transition-state theory on rev-vdW-DF2//r2SCAN+rVV10 predicts that the etch step (*Si)2(*SiH)Si(OH) + HF(g) + H2O(g) → (*Si)2(*SiH)SiF + H2O(g) + H2O(g) (HF replacing OH, with H2O as the proton's relay) on Si(100)-(2×1) with one OH and one H on each dimer, all OH on the same side of the dimer row (in-plane supercell area: 1.18 nm2) (remark: r2SCAN+rVV10 missed its lab check on barriers; a higher saddle may lie on the way; the products lie above the transition state) has a log10 of the rate constant of crossing the barrier in s⁻¹ (from the adsorbed state, 25 °C) of -0.3, a log10 of the rate constant of crossing the barrier in s⁻¹ (from the adsorbed state, 250 °C) of 4.7 and a log10 of the rate constant of crossing the barrier in s⁻¹ (from the adsorbed state, 600 °C) of 7.3.